alpha-As2Te3: calculated and measured properties

Cohesive energy
- calculated, DFT (r2SCAN): 2.51 eV/atom
- calculated, DFT-PBE: 2.65 eV/atom
- calculated, r2SCAN+rVV10: 2.73 eV/atom
- calculated, the RPA on formation and cohesion (on r2SCAN's orbitals): 2.46 eV/atom
- calculated, diffusion Monte Carlo on cohesion (with LDA's fixed nodes): 2.59 eV/atom
- lab: 2.64 eV per atom (heats of formation)

Electron mass
- calculated, r2SCAN+D3(BJ): 0.138 m_e
- calculated, rev-vdW-DF2: 0.167 m_e
- calculated, r2SCAN+D4: 0.19 m_e
- calculated, r2SCAN+rVV10: 0.19 m_e
- calculated, DFT (r2SCAN): 0.19 m_e
- lab: 0.36 m_e (300 K)

Density
- calculated, r2SCAN+D3(BJ): 6.097 g/cm³
- calculated, optB86b-vdW: 6.19 g/cm³
- calculated, HSE06+D3: 6.188 g/cm³
- calculated, r2SCAN+rVV10: 6.04 g/cm³
- calculated, DFT (r2SCAN): 5.74 g/cm³
- calculated, rev-vdW-DF2: 6.15 g/cm³
- calculated, r2SCAN+D4: 5.98 g/cm³
- calculated, hybrid DFT (HSE06): 5.85 g/cm³
- calculated, vdW-DF3-opt2: 6.18 g/cm³
- calculated, DFT-PBE: 5.73 g/cm³
- lab: 6.25 g/cm³ (monoclinic)
- lab: 6 g/cm³ (monoclinic, single crystal, 293 K)